crystal & system & functional & Bader charge of the Se atom (defect charge +5) [e] & Bader charge of the Se atom (defect charge +3) [e] & Bader charge of the Se atom (defect charge +1) [e] & Bader charge of the Se atom (defect charge -1) [e] \\
\hline
rhombohedral yttrium oxyfluoride & Se_F center & DFT-r2SCAN & 1.86 & 0.76 & -0.19 & -1.21 \\